Calculated properties

monoclinic Ti₂₂N₂₉ in C2/m, (001)-oriented surface, slab: large / RPBE / adsorption energy of atomic chlorine at the GGA-RPBE level: 0.14 eV
orthorhombic NaCdInI₂Br₂ in Pnma / the study of doping limits (r2SCAN, against HSE06's band edges) / n-type doping limit below the conduction band minimum: 1.10 eV